First-principles data

1. Ba2BiIrO6 (100) (#148): r2SCAN surface energy γ 0.57 J m⁻²